the thermal CpCo(CO)2/N$_{2}$O process depositing Co on Co(0001) (doses: 10 Pa for 2 s then 100 Pa for 10 s, with 5 s purges) was studied in a mean-field microkinetic model on r2SCAN+rVV10//rev-vdW-DF2 (worse than guessing on published processes) (remark: this model missed its lab check; the model has no sink for the precursor's carbon, so any that stays limits growth; self-limited growth), where its net Co deposition per ALD cycle at 300 °C equals 6.0 atoms/nm² and its net Co deposition per ALD cycle at 400 °C equals 3.7 atoms/nm².

the three-pulse thermal ALD process for CoSi$_{2}$ with CoCl$_{2}$ first, SiH$_{4}$ second and H$_{2}$ third on Co- and Si-co-terminated CoSi$_{2}$(110) (doses: 10 Pa for 2 s then 100 Pa for 10 s then 100 Pa for 10 s, with 5 s purges) was studied in a mean-field microkinetic model on RPBE//rev-vdW-DF2 (worse than guessing on published processes) (remark: this model missed its lab check; growth may be false or begin too cold, as the functionals may put it too far downhill; growth from the precursor alone may be false; self-limited growth; the amount may depend on the film's assumed reach), where its net Co deposition per ALD cycle at 100 °C equals 17 atoms/nm², its net Si deposition per ALD cycle at 100 °C equals 35 atoms/nm², its net Co deposition per ALD cycle at 200 °C equals 18 atoms/nm², its net Si deposition per ALD cycle at 200 °C equals 35 atoms/nm², its net Co deposition per ALD cycle at 300 °C equals 21 atoms/nm² and its net Si deposition per ALD cycle at 300 °C equals 42 atoms/nm².